DFT results

Q: What does r2SCAN+D3(BJ) give for CdSn7O8 in Amm2?
A: The lattice parameter a is 3.773 Å, the b is 7.636 Å and the length of lattice vector c is 18.98 Å.